Compound; Space group; Case; measured; Theory; Remark; Result
Zn3CoTe5 (zinc cobalt telluride); P6_3/mmc; -; -; r2SCAN+rVV10; -; "crystallographic density D_x 6.25 g/cm3; energy relative to the most stable decomposition products 250 meV/atom; cohesive energy 2.68 eV per atom; DOS at the Fermi level 0.47 per eV per atom"
VWN3 (vanadium tungsten nitride); Cmcm; -; -; r2SCAN; -; enthalpy of formation -0.68 eV per atom
Na2RaSiO4; I-42m; -; -; r2SCAN; -; "crystallographic density D_x 5.16 g/cm3; energy relative to the most stable decomposition products 31 meV/atom; cohesive energy 5.09 eV per atom"
Sc2SnSiSe6; R3; -; -; r2SCAN+rVV10; -; net magnetization 0.00 μB per atom
CrGeTe3; Fdd2; -; CrGeTe3 (R-3): band gap = 0.6 eV (indirect, approximate); HSE06; -; theoretical electronic band gap 0.39 eV
Bi2Fe2O7; P1; -; -; r2SCAN+U; -; "crystallographic density D_x 7.71 g/cm3; DOS at the Fermi level 0.074 per eV per atom"
Cm6NiSb2; P-6; -; -; r2SCAN; -; "maximum local magnetic moment 7.25 Bohr magnetons; magnetisation μ_0M 2.16 T; absolute spin polarisation at the Fermi level 1 %; ferromagnetic stabilization energy relative to the lowest competing magnetic order 10 meV per magnetic atom"
Tc2As3 (technetium arsenide); P-1; -; -; HSE06; -; net magnetization 0.00 μB per atom
HfMoO5 (hafnium molybdenum oxide); Pbcn; -; -; r2SCAN+rVV10; -; "crystallographic density D_x 7.22 g/cm3; energy relative to the most stable decomposition products 53 meV/atom; cohesive energy 6.65 eV per atom"
LiInTe2 (lithium indium telluride); P-4m2; -; -; r2SCAN+rVV10; -; "shear elastic modulus 12 GPa; Young modulus 32 GPa"
Cu6InO8; Fm-3m; -; -; r2SCAN+U; not an altermagnet; "current spin polarization along the optimal direction 0.00 %; maximum altermagnetic spin splitting 0.00 eV; average altermagnetic (AM) splitting of opposite-spin bands 0.000 eV"
YCu2Si (yttrium copper silicide); Cmcm; no spin; -; r2SCAN; -; cell volume per atom 16.8 Å³ per atom
Y-Co-Al compound YCo4Al8; I4/mmm; -; -; r2SCAN; -; enthalpy of formation -0.46 eV per atom
Cs6O(NO3)(N3)3; R-3c; (10-11)-oriented surface; -; r2SCAN+rVV10; -; surface formation energy 0.15 J/m^2
TiWB2 (titanium tungsten boride); Pmc2_1; -; -; r2SCAN; -; enthalpy of formation -0.82 eV per atom
Hf2TiN4; Pnma; -; -; r2SCAN; -; "crystallographic density D_x 9.72 g/cm3; energy relative to the most stable decomposition products 68 meV/atom; cohesive energy 6.97 eV per atom"